Computed values

Bi$_{4}$SnS$_{7}$ (bismuth tin sulfide) in No. 8 by r²SCAN+rVV10 shifted to the HSE06 gap → long-wavelength refractive index 4.04, electronic part of the relative permittivity (ε$_{el}$) 16.3, index of refraction at 589 nm 4.70, optical anisotropy Δn in the long-wavelength limit 0.716, Δn at 589 nm 0.852, absorption threshold for vertical transitions at α = 1 μm⁻¹ 0.83 eV